First-principles data

Compound & Space group & Functional & Hole mass (in the ab plane) [m_e] \\
\hline
Rb$_{8}$HBr$_{3}$Cl$_{4}$ & R$\bar{3}$m & r2SCAN+rVV10 & 26 \\